Relaxed structures from a DFT study of As on Al's site at the As core of the 30° Shockley partial in AlAs (F-43m)

They can include metastable forms and reference structures, such as a clean host or a free molecule. Learned potentials proposed many of the starting structures, and made any amorphous part.

The defect in the dipole's cell (Al287As289), relaxed in r2SCAN:
576
Lattice="21.4726 -19.6914 0.9582 20.3661 19.6914 -0.876 0 0 16.0645" pbc="T T T"
As 12.532 9.461 -0.369
Al 28.769 10.226 -0.326
Al 14.867 10.253 -0.25
As 17.219 6.144 -0.201
As 24.187 6.125 -0.178
Al 26.5 6.937 -0.236
Al 19.545 6.951 -0.172
As 19.516 9.409 -0.188
As 26.466 9.393 -0.242
Al 21.837 10.22 -0.187
As 14.885 12.712 -0.227
As 21.836 12.68 -0.154
Al 17.217 13.52 -0.156
Al 24.15 13.49 -0.191
Al 17.287 3.689 -0.133
Al 24.257 3.669 -0.119
As 17.281 15.977 -0.067
As 24.171 15.954 -0.112
Al 19.613 16.809 -0.05
Al 15.206 0.421 0.029
Al 22.061 0.397 0.029
As 12.942 -0.453 0.108
Al 26.905 -2.861 0.226
Al 12.988 -2.92 0.264
As 29.342 -6.942 0.389
Al 10.727 -6.287 0.445
As 10.736 -3.862 0.432
As 31.693 -3.591 0.371
Al 31.672 -6.073 0.477
As 8.396 -7.022 0.573
Al 6.107 -2.931 0.66
Al 34.049 -2.814 0.826
As 6.18 -0.443 0.908
Al 3.927 0.459 0.938
As 41.294 -0.42 1.054
Al 38.992 0.413 1.124
As 34.216 -0.372 1.224
As 4.275 2.898 1.221
Al 6.622 3.764 1.36
As 6.657 6.21 1.421
Al 34.551 3.749 1.473
As 34.59 6.199 1.507
As 32.244 3.017 1.63
Al 9.014 6.972 1.576
Al 29.958 7 1.649
Al 11.354 10.288 1.618
As 11.469 2.847 1.707
As 13.721 6.158 1.72
As 29.94 9.447 1.663
As 9.582 -0.597 1.8
Al 13.787 3.7 1.807
Al 27.725 3.676 1.825
As 20.708 6.131 1.843
As 27.665 6.137 1.765
Al 23.027 6.943 1.83
Al 16.051 6.966 1.797
As 16.03 9.425 1.77
As 22.994 9.401 1.817
Al 18.358 10.235 1.82
Al 25.309 10.211 1.774
As 25.299 12.668 1.802
As 30.079 -0.428 1.917
As 18.456 2.862 1.896
As 25.42 2.855 1.893
Al 20.776 3.674 1.905
As 18.369 12.695 1.853
Al 20.692 13.511 1.866
Al 23.063 16.805 1.924
As 23.249 -0.424 2.039
Al 18.593 0.408 2.05
Al 25.557 0.399 2.004
As 20.744 15.972 1.95
As 16.282 -0.412 2.091
Al 11.781 0.426 2.057
As 18.774 -16.815 2.208
Al 21.091 -15.989 2.17
As 21.074 -3.693 2.181
Al 16.423 -2.87 2.203
Al 23.392 -2.877 2.186
As 21.153 -13.528 2.251
Al 16.532 -12.69 2.306
Al 23.477 -12.712 2.263
As 16.533 -10.234 2.329
As 23.496 -10.249 2.29
Al 18.847 -9.422 2.287
Al 25.82 -9.426 2.338
As 18.82 -6.964 2.268
As 25.81 -6.966 2.304
Al 14.174 -6.163 2.341
Al 21.138 -6.15 2.254
As 14.121 -3.701 2.291
As 28.096 -3.685 2.274
Al 30.42 -2.828 2.307
Al 32.214 0.666 2.299
Al 28.139 -6.141 2.373
Al 9.553 -3.016 2.393
As 30.502 -10.247 2.484
Al 11.891 -9.447 2.451
As 11.87 -6.993 2.473
As 32.843 -6.928 2.518
Al 7.24 -6.216 2.593
As 7.248 -3.761 2.636
Al 35.189 -6.147 2.729
As 35.244 -3.688 2.815
Al 7.522 0.459 2.778
Al 37.598 -2.879 2.906
As 2.865 -0.42 2.957
Al 0.565 0.421 3.022
As 37.827 -0.425 3.109
Al 35.524 0.377 3.212
As 7.834 2.855 3.328
As 35.673 2.859 3.442
Al 33.435 6.996 3.533
Al 10.204 3.618 3.641
As 10.191 6.098 3.61
As 12.518 9.431 3.648
Al 31.149 3.816 3.67
As 31.108 6.249 3.652
Al 12.521 6.957 3.705
Al 28.781 10.235 3.685
As 14.954 2.864 3.849
As 28.891 2.855 3.822
As 17.218 6.137 3.819
As 24.192 6.131 3.835
Al 26.505 6.95 3.776
Al 19.544 6.95 3.846
As 19.519 9.409 3.829
As 26.472 9.407 3.771
Al 14.853 10.244 3.766
Al 21.84 10.224 3.83
As 14.871 12.708 3.791
Al 24.164 13.504 3.827
As 21.946 2.855 3.921
Al 17.285 3.68 3.891
Al 24.256 3.673 3.893
As 21.848 12.686 3.862
Al 17.205 13.516 3.863
As 24.217 15.971 3.901
As 26.685 -0.423 4.046
Al 22.085 0.4 4.034
Al 28.991 0.379 3.962
As 17.26 15.975 3.957
Al 19.591 16.805 3.97
As 19.783 -0.42 4.051
Al 15.079 0.413 4.077
As 22.238 -16.81 4.176
Al 17.61 -15.993 4.23
Al 24.569 -15.98 4.19
As 17.596 -3.694 4.208
As 24.57 -3.697 4.218
Al 19.905 -2.875 4.179
As 12.741 -0.424 4.186
As 17.674 -13.527 4.3
As 24.635 -13.519 4.281
Al 19.99 -12.707 4.266
As 20.003 -10.245 4.294
Al 15.375 -9.428 4.347
Al 22.325 -9.43 4.295
As 15.349 -6.972 4.334
As 22.304 -6.969 4.272
Al 17.658 -6.152 4.276
Al 24.629 -6.153 4.299
Al 12.951 -2.881 4.292
Al 26.894 -2.868 4.25
Al 26.958 -12.674 4.37
As 13.069 -10.251 4.428
As 26.995 -10.215 4.37
As 29.345 -6.932 4.407
As 31.707 -3.58 4.383
Al 29.333 -9.405 4.467
Al 10.688 -6.155 4.475
Al 31.676 -6.066 4.492
As 10.643 -3.664 4.487
As 8.395 -7.003 4.587
Al 6.172 -2.904 4.692
Al 34.086 -2.844 4.828
As 6.434 -0.436 4.805
Al 4.098 0.417 4.943
Al 32.285 0.666 4.888
As 41.222 -0.421 5.082
Al 38.925 0.416 5.16
As 4.276 2.872 5.23
As 34.427 -0.437 5.256
Al 6.618 3.69 5.325
As 6.667 6.153 5.406
Al 34.575 3.756 5.475
As 34.597 6.205 5.526
Al 9.008 6.949 5.582
Al 11.348 10.278 5.631
As 11.404 2.798 5.729
As 32.287 2.997 5.651
As 13.699 6.128 5.739
Al 29.954 7.001 5.675
As 29.942 9.441 5.676
Al 13.746 3.664 5.824
Al 27.715 3.678 5.813
As 27.661 6.138 5.776
Al 16.034 6.95 5.811
Al 23.029 6.941 5.844
As 16.02 9.411 5.783
As 22.993 9.397 5.833
Al 18.35 10.226 5.833
Al 25.308 10.204 5.79
As 25.293 12.659 5.822
As 18.465 2.861 5.913
As 25.411 2.854 5.905
Al 20.783 3.674 5.922
As 20.711 6.13 5.859
As 18.366 12.686 5.865
Al 20.689 13.506 5.877
Al 23.062 16.804 5.925
As 30.277 -0.361 5.96
Al 18.618 0.407 6.039
Al 25.523 0.398 6.034
As 20.743 15.967 5.955
As 16.319 -0.42 6.054
As 23.223 -0.427 6.067
As 18.755 -16.814 6.226
Al 21.075 -15.985 6.192
As 21.068 -3.695 6.204
Al 16.433 -2.876 6.207
Al 23.385 -2.879 6.206
As 21.145 -13.524 6.27
Al 16.537 -12.686 6.324
Al 23.467 -12.701 6.287
As 23.494 -10.24 6.31
Al 18.846 -9.421 6.308
As 18.816 -6.962 6.291
As 25.817 -6.952 6.326
Al 14.183 -6.172 6.343
Al 21.134 -6.152 6.274
As 14.136 -3.713 6.277
As 28.121 -3.662 6.288
Al 30.451 -2.79 6.321
Al 11.654 0.393 6.27
As 16.532 -10.229 6.352
Al 11.896 -9.463 6.438
Al 25.819 -9.413 6.367
As 11.884 -7.016 6.428
Al 28.149 -6.125 6.391
As 30.499 -10.266 6.494
As 32.837 -6.936 6.534
Al 7.235 -6.232 6.617
Al 9.532 -3.019 6.615
As 7.23 -3.786 6.686
Al 35.18 -6.151 6.755
As 35.226 -3.69 6.855
Al 37.578 -2.874 6.933
As 2.867 -0.42 6.908
Al 7.371 0.444 6.937
Al 0.571 0.419 6.996
As 9.539 -0.614 7.229
As 37.771 -0.416 7.167
Al 35.471 0.438 7.3
As 7.787 2.857 7.344
As 35.672 2.896 7.472
As 10.176 6.096 7.625
Al 33.429 7.003 7.551
Al 10.168 3.617 7.657
Al 31.126 3.754 7.663
As 31.115 6.205 7.661
Al 12.509 6.951 7.72
As 12.513 9.425 7.662
Al 28.775 10.204 7.696
As 28.856 2.881 7.828
As 17.217 6.142 7.832
Al 26.5 6.932 7.794
As 19.512 9.406 7.844
As 26.466 9.387 7.786
Al 14.85 10.234 7.781
Al 21.833 10.216 7.845
As 14.874 12.696 7.804
Al 24.146 13.485 7.843
Al 29.026 0.432 7.912
As 14.965 2.862 7.856
As 21.945 2.851 7.942
Al 17.286 3.688 7.901
Al 24.257 3.667 7.912
As 24.187 6.122 7.853
Al 19.543 6.949 7.86
As 21.831 12.674 7.878
Al 17.207 13.51 7.875
As 24.167 15.943 7.916
As 26.722 -0.412 8.033
As 17.27 15.97 7.962
Al 19.6 16.804 7.98
As 19.75 -0.418 8.082
Al 15.232 0.419 8.072
Al 22.061 0.396 8.062
As 22.237 -16.814 8.185
Al 24.569 -15.99 8.204
As 17.58 -3.689 8.233
As 24.578 -3.689 8.232
Al 19.893 -2.874 8.2
As 12.988 -0.459 8.157
Al 17.617 -15.987 8.257
As 17.676 -13.523 8.321
As 24.637 -13.529 8.289
Al 19.991 -12.705 8.288
As 20.006 -10.244 8.312
Al 22.327 -9.429 8.316
As 22.309 -6.968 8.289
Al 17.646 -6.148 8.297
Al 24.631 -6.146 8.317
Al 13.009 -2.924 8.304
Al 26.904 -2.86 8.259
Al 26.972 -12.721 8.372
As 26.999 -10.251 8.38
Al 15.363 -9.422 8.368
As 15.332 -6.963 8.36
As 29.341 -6.947 8.422
As 31.692 -3.594 8.404
As 13.048 -10.231 8.453
Al 29.33 -9.422 8.479
Al 10.744 -6.32 8.481
Al 31.67 -6.077 8.51
As 10.778 -3.908 8.48
As 8.411 -7.054 8.585
Al 6.099 -2.92 8.705
As 6.145 -0.446 8.823
Al 34.048 -2.816 8.858
Al 3.911 0.426 8.983
As 41.275 -0.425 9.087
Al 38.979 0.412 9.157
As 34.217 -0.373 9.256
As 4.247 2.869 9.255
Al 6.608 3.663 9.361
As 6.662 6.131 9.436
Al 34.55 3.749 9.507
As 34.588 6.2 9.542
Al 9.001 6.94 9.603
Al 11.346 10.271 9.648
As 11.435 2.822 9.716
As 32.243 3.018 9.664
As 13.705 6.142 9.749
Al 29.958 6.998 9.683
As 29.94 9.443 9.696
As 9.587 -0.629 9.757
Al 13.759 3.684 9.827
As 27.665 6.135 9.797
Al 16.038 6.955 9.826
As 16.019 9.414 9.801
As 22.989 9.39 9.848
Al 25.305 10.196 9.802
As 25.294 12.648 9.83
As 30.079 -0.429 9.949
As 18.455 2.859 9.929
As 25.42 2.854 9.926
Al 20.775 3.671 9.937
Al 27.725 3.676 9.858
As 20.706 6.126 9.875
Al 23.024 6.936 9.861
Al 18.348 10.225 9.85
As 18.358 12.685 9.884
Al 20.68 13.5 9.895
Al 23.044 16.788 9.947
Al 25.557 0.399 10.037
As 20.726 15.96 9.977
As 16.291 -0.412 10.139
As 23.249 -0.423 10.073
Al 11.768 0.403 10.079
Al 18.599 0.407 10.09
As 18.771 -16.816 10.244
Al 21.09 -15.99 10.214
As 21.073 -3.693 10.216
Al 16.426 -2.87 10.243
Al 23.391 -2.876 10.22
As 21.151 -13.529 10.287
Al 16.53 -12.69 10.341
Al 23.477 -12.718 10.307
As 23.495 -10.254 10.327
Al 18.845 -9.422 10.322
As 18.818 -6.964 10.302
As 25.81 -6.971 10.338
Al 21.136 -6.15 10.288
As 14.124 -3.698 10.342
As 28.095 -3.687 10.306
Al 30.419 -2.829 10.34
Al 32.214 0.666 10.332
As 16.53 -10.233 10.364
Al 25.821 -9.433 10.375
Al 14.172 -6.16 10.381
Al 28.138 -6.144 10.405
Al 9.558 -3.031 10.402
As 30.496 -10.273 10.511
Al 11.891 -9.451 10.492
As 11.872 -6.999 10.523
As 32.839 -6.941 10.549
Al 7.247 -6.272 10.599
As 7.271 -3.842 10.617
Al 7.476 0.354 10.732
Al 35.183 -6.155 10.761
As 35.24 -3.695 10.847
Al 37.594 -2.884 10.939
As 2.826 -0.44 10.991
As 37.824 -0.429 11.145
Al 0.548 0.415 11.056
Al 35.523 0.375 11.246
As 7.821 2.765 11.358
As 35.673 2.858 11.476
As 10.181 6.078 11.638
Al 33.434 6.996 11.57
Al 10.175 3.592 11.656
Al 31.147 3.819 11.705
As 31.106 6.252 11.689
Al 12.511 6.945 11.736
As 12.513 9.421 11.679
Al 28.78 10.23 11.72
As 17.21 6.131 11.847
Al 26.504 6.947 11.809
As 26.471 9.403 11.803
Al 14.848 10.238 11.798
As 14.868 12.703 11.823
As 14.94 2.863 11.873
As 28.89 2.856 11.855
Al 17.274 3.675 11.919
Al 24.256 3.671 11.926
As 24.191 6.128 11.868
Al 19.537 6.94 11.877
As 19.507 9.396 11.859
Al 21.828 10.203 11.86
As 21.824 12.658 11.891
Al 17.202 13.511 11.896
Al 24.138 13.458 11.855
As 24.159 15.905 11.922
Al 28.991 0.379 11.995
As 21.946 2.854 11.954
As 17.258 15.971 11.99
Al 19.589 16.801 12.002
As 19.785 -0.421 12.09
As 26.685 -0.423 12.079
Al 15.063 0.415 12.112
Al 22.087 0.4 12.07
As 22.246 -16.816 12.215
Al 24.589 -16.008 12.245
As 17.598 -3.695 12.246
As 24.571 -3.697 12.25
Al 19.907 -2.876 12.215
As 12.713 -0.41 12.229
Al 17.61 -15.995 12.265
As 17.673 -13.529 12.334
As 24.642 -13.541 12.319
Al 19.989 -12.709 12.302
As 20.003 -10.246 12.327
Al 22.324 -9.43 12.328
As 22.305 -6.97 12.304
Al 17.657 -6.152 12.311
Al 24.629 -6.154 12.33
Al 12.934 -2.868 12.333
Al 26.894 -2.868 12.282
Al 26.973 -12.716 12.391
As 27 -10.247 12.395
Al 15.373 -9.427 12.383
As 15.348 -6.972 12.371
As 29.345 -6.941 12.436
As 31.706 -3.584 12.414
As 13.067 -10.251 12.469
Al 29.332 -9.417 12.494
Al 10.675 -6.141 12.513
Al 31.675 -6.071 12.522
As 10.62 -3.639 12.526
As 8.39 -7.011 12.62
Al 6.11 -3.037 12.618
As 6.375 -0.659 12.654
Al 34.086 -2.846 12.86
Al 4.143 0.351 12.937
Al 32.285 0.666 12.921
As 41.222 -0.427 13.124
Al 38.926 0.413 13.197
As 34.427 -0.439 13.29
As 4.327 2.822 13.274
Al 6.671 3.664 13.386
As 6.682 6.137 13.44
Al 34.574 3.754 13.508
As 34.597 6.203 13.559
Al 9.018 6.954 13.612
As 32.286 2.997 13.684
Al 29.952 7.008 13.713
As 29.937 9.452 13.719
Al 11.352 10.283 13.661
As 11.392 2.842 13.769
Al 27.715 3.68 13.847
As 13.703 6.137 13.77
As 27.66 6.14 13.81
Al 16.038 6.952 13.841
As 16.022 9.414 13.815
Al 25.305 10.197 13.823
As 18.46 2.86 13.942
As 25.412 2.855 13.938
Al 13.747 3.673 13.852
As 20.708 6.127 13.89
Al 23.026 6.936 13.877
As 22.989 9.392 13.865
Al 18.352 10.225 13.865
As 25.286 12.648 13.854
As 18.366 12.686 13.897
Al 20.689 13.503 13.908
As 30.277 -0.362 13.992
Al 20.779 3.672 13.953
As 20.745 15.965 13.988
Al 23.065 16.795 13.954
As 16.308 -0.419 14.086
As 23.226 -0.427 14.1
Al 18.61 0.407 14.072
Al 25.525 0.399 14.067
Al 21.08 -15.99 14.226
As 21.071 -3.695 14.238
Al 16.427 -2.875 14.24
Al 23.388 -2.879 14.238
As 18.758 -16.816 14.259
As 21.148 -13.527 14.303
Al 23.472 -12.706 14.317
As 23.497 -10.244 14.339
Al 18.847 -9.421 14.34
As 18.818 -6.963 14.323
Al 21.135 -6.152 14.306
As 14.126 -3.708 14.31
As 28.121 -3.664 14.319
Al 11.615 0.45 14.298
Al 16.537 -12.687 14.356
As 16.533 -10.231 14.384
Al 25.824 -9.422 14.388
As 25.82 -6.959 14.352
Al 14.177 -6.168 14.377
Al 28.15 -6.128 14.419
Al 30.451 -2.791 14.352
As 30.502 -10.262 14.523
Al 11.89 -9.452 14.474
As 11.873 -7.001 14.465
As 32.839 -6.933 14.565
Al 9.457 -2.986 14.633
Al 7.227 -6.24 14.651
As 7.18 -3.794 14.682
Al 35.182 -6.149 14.787
As 35.229 -3.689 14.888
As 2.901 -0.428 14.932
Al 37.582 -2.874 14.967
Al 0.598 0.414 15.023
As 7.277 0.562 14.965
As 37.774 -0.416 15.204
As 9.458 -0.552 15.344
Al 35.472 0.437 15.334
As 35.673 2.895 15.503
As 7.895 3.048 15.492
Al 33.428 7.004 15.582
Al 10.245 3.718 15.737
Al 31.125 3.755 15.695
As 10.22 6.175 15.664
As 31.115 6.206 15.694
Al 12.545 6.997 15.755
Al 29.026 0.432 15.944
As 14.963 2.867 15.887
As 28.856 2.882 15.86
As 21.944 2.852 15.973
As 19.749 -0.418 16.111
As 26.724 -0.413 16.065
As 22.254 -16.816 16.214
Al 24.592 -15.999 16.22
Al 19.894 -2.873 16.23
Al 17.617 -15.988 16.287
As 24.645 -13.534 16.315
Al 19.992 -12.705 16.318
As 20.008 -10.244 16.343
Al 22.328 -9.428 16.344
As 22.311 -6.968 16.319
Al 17.647 -6.149 16.327
Al 24.634 -6.149 16.344
As 17.581 -3.689 16.261
As 24.58 -3.691 16.263
As 17.677 -13.524 16.351
Al 26.976 -12.711 16.393
As 27.001 -10.243 16.406
Al 15.364 -9.423 16.398
As 15.333 -6.964 16.387
As 13.049 -10.23 16.482
Al 29.333 -9.416 16.509
